Q: What does rev-vdW-DF2 give for orthorhombic Ge₃N [Cmmm]?
A: The volume per atom is 36.0 Å³/atom.

Q: What does r²SCAN+D3(BJ) give for triclinic As₅P₃ [P1] (ordered P1 structure with 75% unlike-atom pairs)?
A: The volume per atom is 22.0 Å³/atom.